With DFT-r2SCAN, we obtain for a complex of vanadium at the Si position and Mg at the Si position in 4H-CSi (4H polytype, charge 0, Cs symmetry, local vibrational mode: the 2nd highest of 3, mostly of atoms other than the defect's Mg, in a phonon gap) (remark: its lab check passed, but had no case like this; a nearby empty level may soften the modes too much) a change in harmonic vibrational wavenumber when magnesium-26 replaces magnesium-24 in the defect center of -0.9 cm-1 and an isotopic shift Δω in the harmonic approximation (¹³C relative to ¹²C at a site 2.08 Å from the Mg of the defect) of -14.7 cm-1.

Calculations on a loss peak (mostly the O-H stretch of hydrogen-bonded OH bonded to two Hf) in the infrared difference spectrum (after less before, reacting groups only, field normal to the surface, 20 cm-1 line width) of the step O-H* + MoO2Cl2 → O-MoO2Cl* + HCl on hydroxylated (001) surface of monoclinic HfO2 with 7.6 bridging OH groups per nm² (A_cell = 1.1 nm²) with r²SCAN+rVV10 (remark: such values missed their lab check in r2SCAN+rVV10; the product may have lower forms) yield a vibrational frequency in the harmonic approximation of 3442 cm-1.

With rev-vdW-DF2, we obtain for COOH* on PhEt-covered Ru(10-15) (1.8 PhEt nm⁻²) (1.69 nm² cell, PhEt: ethylbenzene) a net adsorbate charge (Bader partitioning of the electron density) of -0.51 e, a work function change upon adsorption, ΔΦ of 0.24 eV and a highest harmonic vibrational frequency of the adsorbate of 3510 cm-1.

Calculations on a complex of a vacant N site and Si at the Al position in wurtzite AlN (charge -1, spin 1/2, about Cs symmetry, nucleus: Al with 4 N at 1.86 to 1.90 Å, 5.24 Å from the atom with the most spin, mean of 2 alike) with DD-PBE0 on HSE06 geometries yield a ²⁷Al CQ of -2.43 MHz and a net unpaired spin inside the atomic Voronoi polyhedron of 0.010 electrons.